Computed values

We ran PBEsol on a neutral H interstitial (H_i) in rhombohedral Pd3RhTe6 (space group #146) (calculated in a cell of 30 atoms) and found that its maximum host-atom displacement Δr_max is 0.201 angstrom.